Relaxed structures from a DFT study of interstitial H near the interface of SiO2 on Si(111)

They can include metastable forms and reference structures, such as a clean host or a free molecule. Learned potentials proposed many of the starting structures, and made any amorphous part.

A periodic cell (H7O85Si182, charge +1), relaxed in r2SCAN:
274
Lattice="11.5491 0 0 0 13.3358 0 -0.2515 0.7446 30.4363" pbc="T T T"
Si 7.617 0.201 0.637
Si 9.54 3.627 0.551
Si 11.44 0.285 0.682
Si 1.954 3.453 0.729
Si 0.029 6.901 0.723
Si 3.75 6.935 0.729
Si 1.854 10.277 0.704
Si 5.609 10.336 0.683
Si 9.59 10.264 0.659
Si 3.781 0.39 0.767
Si 5.672 3.6 0.802
Si 7.613 6.854 0.832
Si 7.593 9.169 1.333
Si 7.644 2.464 1.378
Si 11.456 2.51 1.428
Si 1.85 12.521 1.419
Si 1.894 5.718 1.475
Si 9.607 5.81 1.47
Si 11.493 9.139 1.473
Si 3.753 9.156 1.508
Si 5.675 12.527 1.492
Si 9.545 12.474 1.468
Si 5.657 5.818 1.564
Si 3.819 2.501 1.738
Si 7.621 9.161 3.737
Si 7.647 2.474 3.77
Si 11.473 2.496 3.806
Si 1.875 5.776 3.838
Si 9.588 5.807 3.825
Si 11.48 9.144 3.825
Si 1.85 12.499 3.796
Si 5.694 12.501 3.846
Si 9.551 12.482 3.821
Si 5.687 5.823 3.895
Si 3.777 9.154 3.853
Si 3.794 2.489 4.028
Si 1.826 1.364 4.645
Si 9.556 1.371 4.597
Si 7.643 4.699 4.583
Si 11.49 4.698 4.634
Si 1.852 8.017 4.599
Si 9.537 8.045 4.581
Si 5.715 8.061 4.615
Si 3.763 11.386 4.62
Si 7.622 11.365 4.59
Si 11.48 11.374 4.596
Si 5.745 1.369 4.661
Si 3.782 4.722 4.71
Si 7.646 4.709 6.945
Si 1.838 1.36 7.003
Si 5.734 1.364 7.006
Si 9.557 1.371 6.961
Si -0.058 4.705 6.983
Si 3.79 4.717 7.036
Si 1.86 8.028 6.955
Si 9.55 8.043 6.955
Si 5.719 8.055 6.973
Si 3.774 11.379 6.982
Si 7.635 11.363 6.955
Si 11.478 11.371 6.956
Si 9.557 3.596 7.74
Si 11.481 6.934 7.748
Si 1.843 10.25 7.741
Si 7.648 0.241 7.764
Si 11.46 0.245 7.775
Si 3.784 0.264 7.775
Si 1.858 3.592 7.77
Si 5.733 3.597 7.752
Si 3.789 6.945 7.766
Si 7.631 6.929 7.759
Si 5.707 10.273 7.761
Si 9.557 10.261 7.757
Si 3.786 0.264 10.144
Si 1.871 3.6 10.114
Si 5.744 3.599 10.097
Si 9.562 3.604 10.09
Si -0.051 6.935 10.11
Si 3.793 6.934 10.113
Si 7.633 6.934 10.129
Si 1.839 10.241 10.097
Si 5.712 10.268 10.121
Si 9.563 10.264 10.128
Si 7.641 13.578 10.117
Si 11.459 13.579 10.136
Si -0.069 2.488 10.854
Si 3.814 2.515 10.877
Si 7.657 2.466 10.878
Si 1.874 5.819 10.905
Si 5.703 5.807 10.906
Si 9.572 5.829 10.878
Si -0.08 9.141 10.941
Si 3.774 9.156 10.876
Si 7.638 9.163 10.915
Si 1.845 12.457 10.876
Si 5.715 12.482 10.926
Si 9.533 12.475 10.961
Si -0.037 2.508 13.189
Si 3.835 2.546 13.225
Si 7.674 2.475 13.229
Si 9.594 5.836 13.226
Si 3.769 9.15 13.217
Si 1.839 12.439 13.222
Si 1.895 5.82 13.269
Si 5.697 5.796 13.268
Si -0.089 9.127 13.321
Si 7.645 9.162 13.281
Si 5.708 12.475 13.295
Si 9.516 12.476 13.343
Si 1.907 1.367 13.827
Si 7.676 4.704 13.938
Si 5.731 1.392 14.003
Si 9.615 1.404 14.043
Si -0.04 4.713 14.015
Si 5.698 8.04 13.958
Si 3.769 11.352 14.025
Si 1.875 8.034 14.06
Si 9.518 8.013 14.134
Si -0.108 11.364 14.073
Si 3.781 4.727 14.188
Si 7.587 11.351 14.195
Si 1.961 1.363 16.11
Si 5.649 1.458 16.344
Si 7.691 4.667 16.255
Si 5.67 7.997 16.276
Si 9.896 1.577 16.397
Si 0.008 4.734 16.365
Si 1.883 8.036 16.416
Si 3.728 11.332 16.372
Si 11.366 11.35 16.433
Si 9.475 7.937 16.529
Si 3.771 4.731 16.642
Si 7.5 11.208 16.627
H 8.708 0.591 16.777
Si 3.784 13.569 17.045
Si 1.76 10.269 17.12
Si 0.16 13.589 17.08
Si 1.821 3.451 17.168
Si 5.806 3.662 17.189
Si 7.446 6.791 17.189
Si -0.037 6.94 17.194
Si 9.627 3.759 17.267
Si 3.832 7.034 17.343
Si 5.497 10.091 17.297
Si 9.498 10.142 17.347
Si 7.251 13.443 17.278
H 3.751 13.634 18.524
O 1.52 2.99 18.736
O 6.92 6.463 18.741
O 1.664 10.319 18.75
O 0.587 13.768 18.661
O 7.337 0.502 18.846
O 6.168 3.865 18.789
O 9.748 3.939 18.901
O 4.115 7.42 18.945
O 5.204 9.828 18.914
O 9.567 9.911 18.986
Si 0.153 6.846 19.53
Si 1.207 1.631 19.57
Si 6.569 5.168 19.687
H 1.186 5.858 19.915
Si 4.511 8.706 19.897
O 10.226 6.317 20.051
O 0.574 8.314 20.127
O 7.984 11.649 20.055
Si 9.531 4.851 20.245
Si 1.6 9.579 20.18
Si 8.014 13.249 20.196
O 2.55 1.102 20.284
O 9.515 13.808 20.317
Si 8.9 10.357 20.396
O 7.937 4.896 20.501
O 3.117 9.178 20.563
O 0.107 1.913 20.707
O 5.304 5.364 20.682
O 7.97 9.227 21.063
O 5.517 8.481 21.162
O 1.098 10.679 21.237
Si 10.607 0.914 21.429
O 4.785 1.386 21.546
O 10.194 4.203 21.543
O 10.033 10.731 21.458
O 7.205 13.729 21.465
Si 3.186 1.468 21.718
O 11.361 12.924 21.945
Si -0.138 11.312 22.045
O 2.733 2.966 22.145
Si 6.696 9.165 22.07
Si 5.178 5.516 22.294
Si 6.029 0.87 22.428
O 9.965 1.81 22.62
O 1.361 6.833 22.596
O 6.302 10.649 22.588
O 6.624 6.119 22.672
O 3.917 6.441 22.746
Si 10.439 3.354 22.886
O 2.66 13.774 22.858
H 0.59 7.254 22.985
O 5.116 4.111 23.09
O 0.431 3.351 23.27
O 5.549 12.991 23.345
O 6.62 2.019 23.374
Si 1.999 3.378 23.541
O 7.08 8.425 23.475
Si 2.534 6.349 23.611
O -0.008 10.863 23.573
Si 6.033 11.565 23.895
Si 7.009 6.902 24.02
O 9.708 4.045 24.13
O 2.42 4.815 24.074
Si 6.003 3.279 24.153
Si 2.287 0.703 24.426
O 8.417 6.348 24.628
O 2.389 2.294 24.674
O 0.76 13.613 24.679
O 7.233 4.074 24.798
O 4.821 11.022 24.806
O 7.339 11.746 24.847
O 2.298 10.873 24.941
H 9.872 13.078 24.857
O 2.377 7.163 25.009
Si 0.715 10.589 24.982
Si 8.647 4.786 25.069
O 5.778 6.605 25.052
O 0.571 9.025 25.302
O 5.046 2.834 25.372
O 3.318 13.232 25.369
Si 3.548 11.643 25.589
Si 11.111 13.071 25.631
Si 1.472 7.945 26.096
O 0.024 11.566 26.068
Si 7.546 11.982 26.442
O 9.091 4.678 26.617
Si 5.727 6.263 26.643
O 7.524 13.553 26.818
O 10.928 0.658 26.931
Si 5.094 3.245 26.937
O 8.949 11.304 26.887
O 5.806 4.701 27.037
O 0.351 7.128 26.958
O 7.037 7.037 27.145
O 2.479 8.606 27.182
O 3.76 11.42 27.179
O 4.356 6.791 27.28
O 6.369 11.262 27.253
O 3.628 3.317 27.582
O 5.913 2.12 27.744
O 8.479 2.43 27.795
O 10.932 3.172 27.803
O 10.638 9.375 27.787
O 1.558 1.77 27.906
Si 9.417 3.727 27.889
Si 7.31 1.351 27.951
Si -0.043 1.672 28.032
Si 3.763 8.086 28.022
O 4.911 9.217 28.033
Si 5.028 10.826 28
O 9.47 7.054 28.084
Si 10.91 7.786 28.069
Si 9.318 10.278 28.081
O 8.073 9.245 28.246
Si 7.971 7.633 28.285
Si 2.682 2.629 28.683
O 9.214 4.45 29.329
O 7.341 14.053 29.436
O 11.076 1.086 29.475
O 0.018 7.61 29.527
O 3.363 7.693 29.525
O 9.48 11.116 29.45
O 5.079 11.358 29.514
O 3.51 1.571 29.603
O 1.979 3.807 29.571
H 1.621 10.975 29.648
O 7.274 7.219 29.666
H 5.254 4.365 29.757

A periodic cell (H7O85Si182, net moment 1 μB), relaxed in r2SCAN:
274
Lattice="11.5491 0 0 0 13.3358 0 -0.2515 0.7446 30.4363" pbc="T T T"
Si 7.598 0.182 0.636
Si 9.536 3.612 0.557
Si 11.425 0.273 0.684
Si 1.952 3.434 0.712
Si 0.021 6.882 0.715
Si 3.742 6.927 0.734
Si 9.577 10.244 0.662
Si 1.848 10.256 0.707
Si 5.601 10.315 0.685
Si 3.768 0.37 0.75
Si 5.669 3.583 0.793
Si 7.611 6.839 0.842
Si 7.583 9.15 1.346
Si 7.639 2.444 1.377
Si 11.455 2.495 1.429
Si 1.838 12.503 1.414
Si 1.888 5.699 1.466
Si 9.603 5.79 1.477
Si 3.746 9.141 1.524
Si 11.485 9.117 1.471
Si 5.659 12.506 1.491
Si 9.531 12.455 1.466
Si 5.65 5.8 1.561
Si 3.814 2.481 1.723
Si 7.613 9.131 3.748
Si 7.642 2.446 3.769
Si 11.471 2.471 3.806
Si 1.868 5.748 3.832
Si 9.584 5.775 3.829
Si 11.475 9.114 3.825
Si 1.844 12.473 3.793
Si 5.684 12.473 3.846
Si 9.542 12.454 3.821
Si 5.68 5.795 3.895
Si 3.771 9.129 3.866
Si 3.789 2.462 4.015
Si 1.824 1.338 4.643
Si 9.552 1.344 4.596
Si 7.636 4.67 4.586
Si 11.487 4.669 4.64
Si 1.846 7.987 4.606
Si 5.708 8.029 4.627
Si 9.533 8.01 4.583
Si 7.613 11.336 4.593
Si 11.474 11.345 4.594
Si 3.755 11.36 4.627
Si 5.738 1.341 4.657
Si 3.774 4.693 4.708
Si 7.641 4.671 6.948
Si 1.838 1.33 7.001
Si 5.728 1.331 7.001
Si 9.556 1.338 6.959
Si 3.781 4.682 7.035
Si 11.489 4.669 6.989
Si 1.857 7.991 6.964
Si 5.713 8.016 6.987
Si 9.549 7.995 6.953
Si 3.77 11.347 6.989
Si 7.629 11.326 6.957
Si 11.476 11.337 6.954
Si 9.555 3.56 7.747
Si 1.839 10.214 7.747
Si 9.555 10.212 7.74
Si 3.781 0.233 7.78
Si 7.643 0.207 7.755
Si 11.461 0.213 7.771
Si 1.854 3.558 7.782
Si 5.723 3.563 7.751
Si 3.784 6.904 7.784
Si 7.628 6.888 7.769
Si 11.48 6.894 7.762
Si 5.701 10.236 7.772
Si 1.865 3.559 10.129
Si 5.733 3.558 10.094
Si 9.561 3.56 10.098
Si -0.049 6.887 10.128
Si 3.791 6.885 10.137
Si 7.633 6.883 10.139
Si 1.839 10.201 10.103
Si 5.708 10.227 10.134
Si 9.564 10.198 10.1
Si 7.641 13.537 10.104
Si 11.463 13.542 10.129
Si 3.787 13.565 10.148
Si -0.072 2.447 10.877
Si 7.646 2.427 10.867
Si 3.808 2.477 10.894
Si 1.872 5.772 10.944
Si 5.705 5.757 10.928
Si 9.574 5.781 10.898
Si -0.077 9.095 10.946
Si 3.768 9.11 10.89
Si 7.639 9.114 10.913
Si 1.847 12.42 10.878
Si 5.718 12.448 10.926
Si 9.538 12.405 10.901
Si -0.058 2.447 13.217
Si 7.661 2.418 13.209
Si 3.827 2.507 13.245
Si 9.599 5.782 13.25
Si 3.763 9.1 13.234
Si 1.845 12.402 13.224
Si 5.714 5.737 13.297
Si 1.888 5.766 13.322
Si -0.084 9.083 13.328
Si 7.647 9.112 13.277
Si 9.518 12.387 13.254
Si 5.723 12.452 13.291
Si 1.901 1.327 13.852
Si 9.581 1.288 13.962
Si 5.723 1.369 14.032
Si 7.695 4.635 13.977
Si 5.7 7.992 13.956
Si 3.787 11.318 14.006
Si -0.052 4.652 14.075
Si 1.867 7.989 14.106
Si 9.525 7.967 14.139
Si -0.105 11.325 14.059
Si 3.794 4.684 14.228
Si 7.604 11.305 14.163
Si 1.957 1.316 16.139
Si 9.604 1.198 16.274
Si 7.745 4.583 16.299
Si 5.692 7.992 16.272
Si 3.774 11.313 16.344
Si 5.72 1.398 16.383
Si 0.001 4.658 16.435
Si 11.39 11.328 16.42
Si 9.491 7.905 16.534
Si 1.858 8.007 16.479
Si 7.567 11.281 16.583
Si 3.816 4.709 16.696
Si 3.817 13.544 17.045
Si 0.075 13.598 17.033
Si 1.803 10.277 17.094
Si 7.615 13.591 17.109
Si 1.857 3.422 17.179
Si 5.854 3.617 17.246
Si 7.462 6.75 17.154
Si -0.06 6.895 17.294
Si 5.586 10.12 17.254
Si 9.507 10.124 17.309
Si 3.85 7.044 17.361
Si 9.642 3.851 17.54
H 9.516 2.484 18.139
H 3.753 13.565 18.526
O 0.438 0.494 18.634
O 7.486 0.526 18.732
O 6.927 6.478 18.718
O 1.756 10.46 18.723
O 1.555 2.979 18.756
O 6.256 3.873 18.848
O 9.855 4.708 18.935
O 5.306 9.861 18.88
O 4.128 7.487 18.957
O 9.557 9.899 18.957
Si 1.136 1.634 19.555
Si 6.592 5.22 19.71
Si 0.129 7.023 19.671
Si 4.575 8.779 19.872
O 7.998 11.663 20.037
H 1.111 5.986 20.062
O 0.677 8.494 20.129
Si 8.02 13.27 20.119
Si 1.701 9.752 20.165
O 2.435 1.024 20.299
Si 9.531 5.234 20.421
O 10.236 6.714 20.436
Si 8.941 10.393 20.369
O 9.51 13.808 20.37
O 7.93 5.089 20.619
O 3.214 9.334 20.551
O 0.055 1.984 20.7
O 5.294 5.407 20.675
O 5.577 8.523 21.141
O 8.043 9.284 21.123
O 1.197 10.869 21.212
O 7.122 13.759 21.332
O 10.122 10.807 21.369
Si 10.576 0.987 21.455
O 4.708 1.37 21.499
O 10.196 4.378 21.602
Si 3.114 1.438 21.697
Si -0.088 11.41 22.016
O 11.352 13.025 22.024
O 2.682 2.949 22.113
Si 6.731 9.213 22.072
Si 5.995 0.9 22.341
Si 5.145 5.566 22.282
O 9.905 1.923 22.602
O 1.326 6.915 22.613
O 6.305 10.691 22.582
O 6.579 6.168 22.698
O 3.883 6.499 22.722
Si 10.416 3.448 22.892
O 2.636 13.771 22.884
H 0.557 7.328 23.013
O 5.06 4.166 23.09
O 6.592 2.085 23.246
O 0.405 3.367 23.282
O 5.58 13.05 23.331
Si 1.978 3.397 23.51
O 7.072 8.47 23.493
O 0.025 10.879 23.526
Si 2.508 6.39 23.593
Si 6.037 11.616 23.878
O 2.397 4.845 24.014
Si 6.97 6.951 24.039
Si 5.979 3.298 24.097
O 9.713 4.111 24.171
Si 2.277 0.74 24.443
O 2.387 2.334 24.66
O 8.365 6.38 24.662
O 0.752 13.662 24.724
O 7.21 4.084 24.756
O 4.82 11.087 24.793
O 7.34 11.767 24.843
H 9.861 13.1 24.839
Si 0.718 10.609 24.949
O 2.299 10.907 24.944
O 2.376 7.166 25.017
Si 8.605 4.814 25.079
O 5.733 6.664 25.069
O 5.057 2.796 25.325
O 0.577 9.044 25.279
O 3.307 13.275 25.396
Si 3.546 11.684 25.59
Si 11.09 13.082 25.629
O 0 11.568 26.034
Si 1.463 7.96 26.086
Si 7.541 11.987 26.437
O 9.021 4.675 26.635
Si 5.685 6.261 26.643
O 7.524 13.556 26.819
Si 5.07 3.218 26.888
O 0.336 7.141 26.938
O 8.94 11.303 26.885
O 5.752 4.687 26.985
O 10.88 13.972 26.95
O 7.005 6.997 27.172
O 2.46 8.616 27.184
O 3.761 11.435 27.177
O 4.322 6.777 27.307
O 6.365 11.267 27.251
O 3.602 3.27 27.536
O 5.896 2.114 27.718
O 8.458 2.424 27.835
O 10.904 3.167 27.781
O 10.624 9.373 27.786
O 1.524 1.753 27.898
Si 9.39 3.726 27.895
Si 7.287 1.345 27.955
Si -0.077 1.666 28.03
Si 3.744 8.093 28.022
O 4.903 9.212 27.999
Si 5.024 10.822 27.99
O 9.457 7.049 28.062
Si 10.896 7.783 28.058
Si 9.297 10.268 28.074
O 8.054 9.23 28.218
Si 7.957 7.617 28.28
Si 2.666 2.604 28.66
O 9.215 4.454 29.335
O 7.295 14.035 29.434
O 11.048 1.095 29.48
O 0.001 7.593 29.516
O 3.349 7.725 29.531
O 9.45 11.094 29.451
O 5.072 11.327 29.514
O 3.493 1.546 29.582
O 1.979 3.791 29.551
H 5.258 4.345 29.747
O 7.284 7.216 29.674
H 1.624 10.945 29.651

A periodic cell (H7O85Si182, charge -1), relaxed in r2SCAN:
274
Lattice="11.5491 0 0 0 13.3358 0 -0.2515 0.7446 30.4363" pbc="T T T"
Si 7.602 0.188 0.642
Si 9.539 3.618 0.571
Si 11.436 0.279 0.684
Si 1.952 3.446 0.726
Si 0.028 6.893 0.716
Si 3.749 6.927 0.721
Si 1.85 10.268 0.705
Si 5.605 10.328 0.68
Si 9.586 10.258 0.658
Si 3.774 0.382 0.764
Si 5.67 3.591 0.802
Si 7.616 6.846 0.836
Si 7.589 9.161 1.336
Si 7.64 2.451 1.385
Si 11.458 2.501 1.437
Si 1.845 12.513 1.424
Si 1.892 5.711 1.473
Si 9.608 5.802 1.48
Si 3.75 9.146 1.507
Si 11.488 9.129 1.473
Si 5.664 12.515 1.501
Si 9.538 12.467 1.468
Si 5.655 5.81 1.564
Si 3.815 2.493 1.737
Si 7.612 9.148 3.742
Si 7.639 2.46 3.776
Si 11.469 2.484 3.814
Si 1.868 5.764 3.838
Si 9.582 5.794 3.833
Si 11.473 9.132 3.826
Si 1.843 12.489 3.801
Si 9.542 12.47 3.823
Si 5.679 5.811 3.897
Si 3.77 9.142 3.854
Si 5.683 12.488 3.854
Si 3.787 2.478 4.028
Si 9.549 1.359 4.604
Si 7.635 4.686 4.59
Si 11.485 4.685 4.644
Si 1.844 8.005 4.604
Si 5.706 8.047 4.624
Si 9.529 8.031 4.587
Si 3.753 11.371 4.628
Si 7.614 11.352 4.597
Si 11.472 11.362 4.601
Si 1.821 1.353 4.654
Si 5.736 1.357 4.668
Si 3.773 4.71 4.718
Si 1.83 1.349 7.012
Si 5.723 1.351 7.012
Si 9.549 1.357 6.967
Si 3.776 4.702 7.045
Si 7.635 4.693 6.952
Si 11.482 4.69 6.992
Si 1.849 8.014 6.96
Si 5.706 8.038 6.984
Si 9.54 8.025 6.959
Si 7.624 11.348 6.961
Si 3.764 11.365 6.989
Si 11.469 11.36 6.961
Si 1.832 10.236 7.749
Si 7.637 0.228 7.769
Si 11.452 0.234 7.785
Si 3.774 0.251 7.785
Si 1.845 3.578 7.791
Si 5.719 3.583 7.763
Si 9.547 3.581 7.752
Si 3.773 6.93 7.781
Si 7.62 6.912 7.769
Si 11.471 6.919 7.758
Si 9.548 10.242 7.758
Si 5.695 10.257 7.773
Si 1.849 3.582 10.138
Si 5.728 3.58 10.107
Si 9.55 3.585 10.102
Si -0.065 6.917 10.12
Si 3.771 6.913 10.131
Si 7.621 6.911 10.137
Si 1.826 10.228 10.105
Si 9.553 10.242 10.123
Si 5.698 10.253 10.133
Si 7.632 13.563 10.119
Si 11.45 13.57 10.144
Si 3.775 0.251 10.152
Si -0.09 2.472 10.894
Si 3.796 2.5 10.897
Si 7.642 2.45 10.89
Si 1.85 5.8 10.938
Si 5.686 5.79 10.917
Si 9.562 5.809 10.895
Si -0.09 9.123 10.949
Si 3.757 9.138 10.888
Si 7.628 9.142 10.915
Si 1.834 12.445 10.886
Si 9.527 12.45 10.948
Si 5.706 12.47 10.933
Si 7.668 2.448 13.236
Si -0.087 2.48 13.236
Si 3.813 2.526 13.245
Si 9.586 5.802 13.244
Si 3.749 9.132 13.23
Si 1.828 12.431 13.233
Si 1.846 5.789 13.309
Si 5.685 5.77 13.277
Si -0.1 9.113 13.33
Si 7.635 9.142 13.277
Si 5.708 12.477 13.299
Si 9.505 12.459 13.314
Si 1.878 1.358 13.848
Si 5.685 8.022 13.945
Si 5.717 1.394 14.03
Si 7.662 4.681 13.953
Si 3.769 11.345 14.018
Si 9.578 1.349 14.092
Si -0.078 4.675 14.11
Si 1.854 8.012 14.087
Si 9.51 7.989 14.13
Si 11.428 11.353 14.072
Si 3.756 4.716 14.192
Si 7.591 11.331 14.173
Si 1.915 1.35 16.132
Si 7.723 4.612 16.262
Si 5.679 8.02 16.26
Si 5.718 1.416 16.376
Si 3.747 11.344 16.362
Si 11.377 11.357 16.433
Si 9.599 1.419 16.456
Si 11.384 4.64 16.477
Si 9.476 7.927 16.524
Si 1.848 8.024 16.453
Si 3.742 4.721 16.635
Si 7.549 11.316 16.59
Si 0.038 13.626 17.045
Si 3.793 13.588 17.023
Si 1.763 3.47 17.149
Si 5.787 3.662 17.148
Si 7.446 6.763 17.123
Si 1.779 10.281 17.093
Si 7.624 13.624 17.137
Si -0.069 6.887 17.218
Si 3.836 7.042 17.318
Si 5.566 10.14 17.254
Si 9.489 10.145 17.293
Si 9.434 3.558 17.564
H 8.413 2.869 18.442
H 3.739 13.606 18.504
O 0.494 0.479 18.639
O 1.572 2.988 18.739
O 6.923 6.497 18.695
O 1.729 10.4 18.73
O 6.08 3.92 18.764
O 7.404 13.786 18.77
O 4.133 7.452 18.924
O 5.286 9.845 18.88
O 9.552 9.924 18.945
O 10.131 4.283 18.963
Si 1.171 1.643 19.539
Si 6.596 5.193 19.629
Si 0.144 6.938 19.567
H 1.17 5.937 19.945
Si 4.569 8.736 19.851
O 0.646 8.407 20.115
O 8 11.651 20.117
Si 8.025 13.26 20.14
Si 1.679 9.66 20.155
O 2.485 1.056 20.286
Si 9.61 5.012 20.306
O 10.253 6.525 20.273
O 9.526 13.807 20.337
O 7.989 4.93 20.411
Si 8.943 10.368 20.372
O 3.196 9.252 20.54
O 0.098 1.961 20.706
O 5.357 5.41 20.672
O 5.573 8.486 21.129
O 8.044 9.235 21.093
O 1.194 10.764 21.23
Si 10.611 0.95 21.424
O 10.123 10.734 21.393
O 7.186 13.779 21.387
O 4.751 1.379 21.518
Si 3.153 1.452 21.687
O 10.145 4.338 21.667
Si 6.742 9.159 22.049
Si -0.082 11.354 22.006
O -0.172 12.967 21.965
O 2.723 2.957 22.124
Si 5.221 5.531 22.271
Si 6.019 0.875 22.367
O 9.969 1.851 22.619
O 1.431 6.866 22.56
O 6.322 10.629 22.594
O 6.678 6.088 22.684
O 3.975 6.47 22.756
Si 10.439 3.389 22.915
H 0.603 7.2 22.911
O 2.66 13.774 22.864
O 5.12 4.123 23.068
O 6.595 2.011 23.347
O 0.439 3.383 23.281
O 5.567 12.986 23.296
Si 2.01 3.393 23.517
O 7.111 8.411 23.466
O 0.025 10.882 23.54
Si 2.577 6.366 23.588
Si 6.047 11.573 23.869
O 2.453 4.829 24.043
Si 7.042 6.894 24.017
Si 5.998 3.277 24.123
O 9.744 3.995 24.235
Si 2.298 0.726 24.422
O 2.402 2.316 24.663
O 8.434 6.329 24.655
O 0.773 13.639 24.701
O 7.233 4.056 24.784
O 4.836 11.05 24.8
O 7.345 11.76 24.84
H 9.878 13.096 24.848
O 2.312 10.891 24.941
O 5.8 6.613 25.047
O 2.392 7.165 25
Si 0.729 10.603 24.951
Si 8.643 4.763 25.093
O 0.586 9.04 25.285
O 5.042 2.844 25.353
O 3.329 13.256 25.373
Si 3.562 11.667 25.58
Si 11.116 13.079 25.623
O 0.023 11.567 26.044
Si 1.482 7.954 26.074
Si 7.549 11.981 26.433
Si 5.732 6.266 26.632
O 9.033 4.665 26.661
O 7.528 13.549 26.824
Si 5.094 3.247 26.916
O 0.358 7.14 26.941
O 8.95 11.3 26.881
O 10.922 13.981 26.94
O 5.802 4.704 27.029
O 7.035 7.039 27.154
O 2.481 8.609 27.173
O 3.771 11.434 27.172
O 4.36 6.795 27.267
O 6.378 11.256 27.251
O 3.632 3.31 27.577
O 5.919 2.125 27.723
O 10.925 3.168 27.8
O 10.643 9.379 27.785
O 1.554 1.772 27.897
O 8.488 2.402 27.855
Si 9.407 3.715 27.914
Si 7.301 1.339 27.961
Si -0.047 1.669 28.03
Si 3.764 8.087 28.012
O 4.91 9.22 28.027
Si 5.032 10.828 27.993
O 9.478 7.055 28.068
Si 10.918 7.789 28.057
Si 9.32 10.278 28.077
O 8.08 9.241 28.247
Si 7.98 7.628 28.284
Si 2.683 2.624 28.677
O 9.223 4.449 29.349
O 9.478 11.116 29.447
O 7.294 14.028 29.44
O 11.081 1.086 29.477
O 0.019 7.604 29.518
O 3.366 7.688 29.514
O 5.081 11.355 29.51
O 3.505 1.561 29.597
O 1.98 3.802 29.565
H 1.616 10.968 29.648
O 7.292 7.211 29.668
H 5.256 4.351 29.756
